First-principles data

- bare InAs(110), etch step Cl2(g) → Cl (on 1 As) + Cl (on 1 In) (Cl2 breaking its Cl-Cl bond), 1.57 nm² cell: RPBE//r²SCAN+rVV10 (remark: not checked against measurements) reaction energy (from the separated reactants to the product) -2.15 eV
- gaseous GeHI2, name: diiodogermyl radical: binary-encounter-Bethe (BEB) theory on G0W0 levels//ωB97X-D3(BJ) (remark: not checked against measurements) total electron-impact ionization cross section at 10 eV 0.264 Å², total electron-impact ionization cross section at 12 eV 1.96 Å², total electron-impact ionization cross section at 15 eV 5.12 Å², total electron-impact ionization cross section at 20 eV 9.08 Å², total electron-impact ionization cross section at 30 eV 13.5 Å², total electron-impact ionization cross section at 50 eV 15.6 Å²
- fifth intermediate in the aqueous cleavage of the Si-N bond of Si(SiH3)2(NH2)-NHSiH3 (a cluster model of silicon-rich nitride) by water (helped by H3PO4), 3 further explicit waters, etchant at 1 mol/L, associative path; at this point: adduct: ωB97M-V/SMD//B3LYP-D4 Si-N Wiberg bond order (bond to the leaving group) 0.33, intrinsic atomic orbital charge on the central Si 0.93 e, intrinsic atomic orbital charge on the leaving N -0.95 e, Si-O Wiberg bond order (new bond) 0.75
- a-MgAl₂O₄, one H2 molecule, at one cell's bottleneck, in a ring of 2 Al, 2 Mg and 4 O atoms, centred 1.86 Å from the nearest atom of the undisturbed glass, closest contact H to O 1.84 Å, at the transition state: r²SCAN+rVV10 (remark: a learned potential made the glass) harmonic wavenumber of the guest with the glass held still (highest mode) 4260 cm-1, harmonic wavenumber of the guest with the glass held still (2nd highest mode) 1060 cm-1, harmonic wavenumber of the guest with the glass held still (3rd highest mode) 990 cm-1, harmonic wavenumber of the guest with the glass held still (4th highest mode) 830 cm-1, harmonic wavenumber of the guest with the glass held still (5th highest mode) 490 cm-1
- zero-bias MIM junction of FE Hf₀.₅Zr₀.₅O₂(001) (Pca2_1) with Mo(110) on both sides, 8 cation planes thick, ordered alloy, bcc Mo strained to fit the film, single domain, polarization counted from cubic fluorite, with In in place of all the outermost cations and 1/2 O removed for each outermost cation at its top interface, polarized toward the top interface: PBEsol on r²SCAN+rVV10 geometries (remark: not checked against measurements; an interface reacted) shift of the top interface's electron barrier from the stoichiometric interface's 0.76 eV
- indium gallium oxide (amorphous, 3 In per 1 Ga), O atom (bonded to 4 In at 2.19 to 2.34 Å), defect-free, quenched sample 5: LAK on r²SCAN geometries (remark: such values missed their lab check; a learned potential made the glass) quadrupole coupling C_Q of ¹⁷O 3.38 MHz
- wurtzite ZnS with Ca on 41.7% of the cation sites, stress-free, one quasi-random Zn28Ca20S48 cell, single domain: PBEsol (remark: not checked against measurements) elastic constant C11 55 GPa, elastic constant C12 37 GPa, elastic constant C13 38 GPa, elastic constant C33 60 GPa, elastic constant C44 17 GPa
- amorphous mixed oxide of indium, gallium and zinc in the atomic proportions 3:1:2, Zn atom (bonded to 4 O; 3.67 Å from the defect) at an O vacancy with one H 4.4 Å away (charge -1; as H on metal; the missing O was bonded to 3 In; the metals nearest to the vacant site are In at 1.5 Å, In at 2.2 Å, Ga at 2.5 Å, In at 2.7 Å and In at 3.5 Å): r2SCAN (remark: not checked against measurements; a learned potential made the glass; it may ionize in a larger cell; metals trap two of the electrons, and in HSE06 such forms are almost never as stable as charge +1; includes a lasting rearrangement of the glass; without the cell's charged background, about 0.2 eV higher per unit of positive charge; with the core hole its sign may differ) initial-state Zn 1s binding-energy shift (relative to its element's mean in the defect-free film) 0.13 eV, initial-state Zn 1s binding-energy shift (relative to the same atom without the defect) -0.07 eV
- O vacancy with 2 H atoms added near the interface between amorphous HfO₂ and monolayer MoS₂, 1.1 Å into the amorphous HfO2 from interface 1: r²SCAN+rVV10 (remark: one site in one model; the defect moves or rebonds away from this site; a lower structure may be missing; the passivant doesn't stay bonded at the defect; not checked against measurements) binding energy (positive if bound) relative to 2 separate atoms of interstitial H 5.4 Å into the amorphous HfO2 (Fermi level at the VBM of monolayer MoS2) -1.14 eV, binding energy (positive if bound) relative to 2 separate atoms of interstitial H 5.4 Å into the amorphous HfO2 (Fermi level at mid-gap of monolayer MoS2) -1.14 eV
- α-quartz GeO2 (P3121), interstitial H next to interstitial H, charge 0, atom: Ge with 4 O at 1.74 to 1.75 Å, 3.4 Å from the defect: HSE06 ΔSCF on r²SCAN geometries (remark: such values missed their lab check) core-level Ge 2p binding-energy shift (relative to the perfect crystal) -0.04 eV
- monoclinic ZrO2 (P21/c), Au on Zr's site, charge +2, spin 1/2, about C1 symmetry, nucleus: O with 3 Zr at 2.07 to 2.13 Å, 2.66 Å from the atom with the most spin: r²SCAN on HSE06 geometries (remark: in a test radical the isotropic part was over 25% off the all-electron value) isotropic ¹⁷O hyperfine coupling a -13.4 MHz, axial ¹⁷O hyperfine coupling b (A∥ = a + 2b) -14.7 MHz
- Ge-centred dangling bond with Si₂Ge back-bonds near the SiO₂/Si₀.₅Ge₀.₅(001) interface with Si₀.₅Ge₀.₅ at its own relaxed lattice constant, 0.5 Å into the Si0.5Ge0.5 from interface 2, total charge 0, reaction: Ge-H → bare Ge + H in a nearby bond: HISS + transition-state theory with a kT/h prefactor (remark: one path at one site in one model; more than one step, with one saddle converged; the same calculation in HSE06 missed its lab check) log10 of the zero-point-corrected forward rate per second (at 125 °C) -18.4, log10 of the zero-point-corrected forward rate per second (at 400 °C) -5.4
- a-Ta₆₀C₁₅N₂₅, melt-quenched: r²SCAN on PBEsol geometries (remark: a learned potential made the glass) rough share of the projected density of states at the Fermi level (on Ta) 92 %, rough share of the projected density of states at the Fermi level (on C) 3 %, rough share of the projected density of states at the Fermi level (on N) 5 %
- bare TiN(111), ending in Ti, surface Ti atom (bonded to 3 N, and to O and Ru of the adsorbate; 0.2 Å above the adsorbate-free surface's top heavy atom) beside reacted RuO4 (split into Ru (on Ti) and 4 × O (on Ti)), coverage 1.08 per nm²: r²SCAN+rVV10 (remark: other products may be lower) shortest bond length Ti-N 2.09 Å, longest bond length Ti-N 2.26 Å, bond length Ti-O (to the adsorbate) 2.00 Å, bond length Ti-Ru (to the adsorbate) 2.43 Å
- reaction Ni(CH2CHCH2)(Cp)* → Ni(cyclo[CCHCHCHCH])(CH2CHCH2)* + H* on Si-terminated NiSi2(111) precovered with 2.6 N(CH3)2 per nm², 1.15 nm² cell: harmonic transition-state theory on optB88-vdW//rev-vdW-DF2 (remark: the same calculation in rev-vdW-DF2 missed its lab check on clean surfaces' barriers; may be too fast, as any rise to the separated fragments isn't counted) log10 of the forward rate constant in s⁻¹ (200 °C) 1.6, log10 of the forward rate constant in s⁻¹ (300 °C) 3.6, log10 of the forward rate constant in s⁻¹ (400 °C) 5.0, log10 of the reaction probability per collision from the gas (300 °C, if the layer doesn't block it) -2.4
- bond-switch-generated a-SiO₂ of normal density, one Xe atom, at one cell's bottleneck, in a ring of 8 Si and 8 O atoms, centred 2.06 Å from the nearest atom of the undisturbed glass, closest contact Xe to O 2.81 Å: r²SCAN+rVV10 (remark: not checked against measurements; the glass is a bond-switching model) barrier to permeation (highest point of the easiest path through the glass, relative to the free gas) 2.48 eV, barrier to diffusion (highest point of the easiest path through the glass, relative to the lowest site) 2.72 eV, zero-point correction to the barrier to permeation 0.02 eV
- H₂O₂* dissociation to OOH* + H* on CH₂CHCH₂/Rh(111) with 3.0 CH₂CHCH₂ species/nm², 1.01 nm² cell: RPBE//rev-vdW-DF2 (remark: a reactant or product has no intact minimum; the reactant is unbound in this method, so this means little) activation barrier from the adsorbed reactant 0.61 eV
- clean NiSi(010) (Pnma setting, b the shortest axis), surface Ni atom (bonded to 4 Si, and to C and Co of the adsorbate; 0.1 Å above the adsorbate-free surface's top heavy atom) beside intact adsorbed CoCp(CO)2, coverage 0.89 per nm²: r²SCAN on r²SCAN+rVV10 geometries (remark: the thin slab distorts; the surface is metastable, as it has a lower form; partly dissociated, with a bond stretched by over 18%) Bader charge of Ni (ground state) -0.34 e, Bader charge of Ni (with the core hole, counting its charge) 0.01 e
- single Cr adatom on uncoated AlN(10-10): transition-state theory on HSE06//r²SCAN+rVV10 with r²SCAN+rVV10's prefactor (remark: the same calculation in r2SCAN+rVV10 missed its lab check on barriers; assumes that the spin changes freely along the path) rate per path of hopping in the second easiest direction (25 °C) 6e-05 s⁻¹, rate per path of hopping in the second easiest direction (100 °C) 0.17 s⁻¹, rate per path of hopping in the second easiest direction (250 °C) 1500 s⁻¹, rate per path of hopping in the second easiest direction (400 °C) 220000 s⁻¹
- gaseous Ir(NH2), name: amidoiridium: binary-encounter-Bethe (BEB) theory on G0W0 levels//ωB97X-D3(BJ) (remark: not checked against measurements) peak total electron-impact ionization cross section 11.2 Å², electron energy at the peak of the ionization cross section 66 eV
- MgO, cadmium-for-magnesium substitution, charge +1, spin 1/2, about D2h symmetry, nucleus: O with 5 Mg at 2.03 to 2.12 Å and 1 Cd at 2.22 Å, 3.08 Å from the atom with the most spin, mean of 2 alike: HSE06 isotropic ¹⁷O hyperfine coupling a 6.58 MHz, axial ¹⁷O hyperfine coupling b (A∥ = a + 2b) -0.30 MHz, quadrupole coupling eQVzz/h of ¹⁷O -0.82 MHz, field-gradient asymmetry η 0.03, net spin on the atom (in its Voronoi cell) -0.003 electrons, net s spin on the atom (in its PAW sphere) -0.001 electrons
- wz-CdS (P6_3mc) with 2.78% Al substitution on the Cd sublattice, 5.5×10²⁰ cm⁻³, periodic array of neutral dopants, at the undoped r2SCAN+rVV10 lattice, no spin-orbit coupling: LAK on r²SCAN geometries (remark: the same calculation in HSE06 missed its lab check) rise of the absorption edge (undoped host with as many electrons in rigid bands) 1.026 eV, optical effective mass (undoped host with as many electrons in rigid bands) 0.382 m_e, unscreened plasma energy (undoped host with as many electrons in rigid bands) 1.41 eV
- aqueous cleavage of the Ge-Ge bond of GeH3-GeH3 (a cluster model of germanium) by NH2O⁻, 3 further explicit waters, etchant at 1 mol/L, direct path with no adduct: ωB97M-V/C-PCM//B3LYP-D4 (remark: this method missed its lab check; ωB97M-V's barriers for Ge and SiGe are far above those from measured etch rates) Gibbs energy barrier at 25 °C (largest rise from the reactants or any minimum reached first) 99.1 kJ/mol, log10 of the Eyring rate per bond in s⁻¹ (25 °C, 1 mol/L of etchant) -4.6
- HCOOH* dissociation to CHOH* + O* on N(CH₃)₂/Mo(110) with 4.5 N(CH₃)₂ species/nm², 1.12 nm² cell: rev-vdW-DF2 (remark: not checked against measurements; the layer rearranges into a higher form than its reference, and a lower one may exist) reaction energy (each species adsorbed separately) -1.48 eV